We ran DFT (PBEsol) on the band of the Si-O stretch of OH bonded to Si and Zn (one mode per cell) at the reacting site after the step Zn-O-H* + Hf(NMe2)4 → Zn-O-Hf(NMe2)3* + HNMe2 (earlier: ZnMe2 binds at O-H and loses Me as CH4, then H2O replaces the grafted group's Me with OH, releasing CH4) on OH-terminated α-cristobalite SiO₂(101) with 4.9 single Si-OH groups per nm² (1.6 nm² surface cell) (remark: the product may have lower forms) and found that its bond length averaged over the stretching bonds is 1.676 Å. We ran DFT (PBEsol) on the band of the Si-N stretch of NH2 bonded to Si (mixed with the motion of the slab's own bonds; the higher in wavenumber of 2 such; 2 modes per cell) at the reacting site after the step Ru(chd)(CO)3 → Ru(chd)(CO)2* + CO (chd = 1,3-cyclohexadiene) on β-Si3N4(0001) with 6.0 NH2 and 6.0 NH per nm² (1.5 nm² cell) (remark: the product may have lower forms) and found that its bond length averaged over the stretching bonds is 1.717 Å.